First-principles data

derived from diffusion Monte Carlo on cohesion (with LDA's fixed nodes, against r2SCAN+rVV10) gives SbTeBr in P3m1 a lowering of the cohesive energy by diffusion Monte Carlo of 0.20 eV per atom.
derived from diffusion Monte Carlo on cohesion (with LDA's fixed nodes, against r2SCAN+rVV10) predicts that CaBeAsH in P3m1 has a lowering of the cohesive energy by diffusion Monte Carlo of 0.31 eV per atom.
derived from diffusion Monte Carlo on cohesion (with LDA's fixed nodes, against r2SCAN) predicts that Be2NH in R-3m has a lowering of the cohesive energy by diffusion Monte Carlo of 0.20 eV per atom.
derived from diffusion Monte Carlo on cohesion (with LDA's fixed nodes, against r2SCAN+rVV10) predicts that MgBe2N2 in P-3m1 has a lowering of the cohesive energy by diffusion Monte Carlo of 0.31 eV per atom.